Task: estimate the rSCAN result for a (110) thin film of aluminum nitride (ca. 11 Å thick, outermost aluminum exchanged for scandium).
Answer: ionization energy 3.62 eV

Task: estimate the LDA result for a neutral S vacancy defect (site 2 of 6) in ordered SnS1.5Se0.5 (P3m1) (pure-element reservoirs, 36-atom supercell) (remark: doubtful: it includes the strain energy of another functional's geometry).
Answer: formation energy 1.54 eV

Q: What does r2SCAN give for ordered PbS0.5Se0.5(100) (P4/nmm) (8.5 Å slab)?
A: The average nearest-neighbor distance ⟨dNN⟩ is 2.796 Å, the vertical distance between the film's topmost and bottommost nuclei is 6.543 Å and the minimum distance between any two atoms is 2.746 Å.

Q: What does rSCAN give for a neutral Ge vacancy (site 1 of 2) in 4H-germanium (pure-element reservoirs, 32-atom supercell) (remark: doubtful: it includes the strain energy of another functional's geometry)?
A: The formation energy is 2.53 eV.

Task: estimate the optB88-vdW result for AgAl (R-3m).
Answer: D(E) averaged from about 0.2 eV below to about 0.2 eV above EF 0.360 states/eV per atom

Q: What does PBE+D3(BJ) give for a sheet of Fe2SSe (P4mm) (5 layers) (remark: doubtful)?
A: The theoretical bandgap energy is 0.00 eV.

Q: What does AM05 give for a neutral Sn vacancy defect (next to 3 Si and 1 Sn) in ordered Si0.5Sn0.5 (R-3m) (32-site supercell, μ_Si at the Si-rich limit) (remark: doubtful: it includes the strain energy of another functional's geometry)?
A: The formation energy is 3.18 eV.

Task: estimate the PBEsol result for a neutral As vacancy defect in antimony arsenide (R3m) (32-atom supercell).
Answer: D(E) averaged from about 0.4 eV below to about 0.4 eV above EF 0.314 states/eV per atom